Simulation summary

Within PBEsol ΔSCF on HSE06 geometries, an added As atom (bonded to 3 Si at 2.42 to 2.46 Å; 0.6 Å into the Si0.75Ge0.25 from the interface) at a Si dangling bond (backed by three Si) with As in place of the Si (charge 0; 0.6 Å into the Si0.75Ge0.25 from the interface) in a stack of SiO2 on Si0.75Ge0.25(001) strained to Si (remark: atoms' shifts narrowly missed their lab check; one small model of the interface; the alloy is an ordered stand-in) is found to have an EB(As 3d, solid, from Si0.75Ge0.25 VBM) − EB(As 3d, AsH3 gas, from E_vac) of -7.69 eV.